Calculated properties

harmonic transition-state theory on RPBE//rev-vdW-DF2 predicts that CH$_{3}$CH(CH$_{3}$)OH* → CH$_{3}$CH(CH$_{2}$)OH* + H* on Ir(111) precovered with 11.6 F/nm² (slab cell with a surface area of 1.03 nm²) (remark: may be too fast, as any rise to the separated fragments isn't counted) has a log₁₀ of the forward rate constant k$_{f}$ (s⁻¹) at 200 °C of 6.4, a log₁₀ of the forward rate constant k$_{f}$ (s⁻¹) at 300 °C of 7.5 and a log₁₀ of the forward rate constant k$_{f}$ (s⁻¹) at 400 °C of 8.2.
optB88-vdW//r2SCAN+rVV10 predicts that the reaction N-H* + MoO2Cl2 → N-MoO2Cl* + HCl at a full inhibitor layer of benzotriazole (bound by benzotriazole + NH2* → C6H4N3* + NH3; 3.4 per nm²), less one molecule per cell, on amorphous Si$_{3}$N$_{4}$ with 4.3 NH$_{2}$ and 4.3 NH per 100 Å² of surface (in-plane cell area 1.16 nm²) (remark: not checked against measurements; its edge-sharing tetrahedra may be unusually reactive; one patch of a glass that a learned potential made; the slab has a lower form) has a transition-state energy relative to the separated reactants of 0.25 eV, a ΔE‡ (from the adsorbed state) of 1.53 eV, an energy change of reaction from isolated reactants to adsorbed products of 0.05 eV and an overall energy change of reaction from isolated reactants to isolated products of -0.11 eV.